First-principles data

We ran HSE06 on tetragonal AgMn2GaTe4 (space group I-42m) (cell parameters taken from AgZn2GaTe4) and found that its computed VBM–CBM gap is 1.01 eV.
We ran BEEF-vdW on rhombohedral In3Ga3AlSb7 (space group R3m) and found that its computed VBM–CBM gap is 0.00 eV.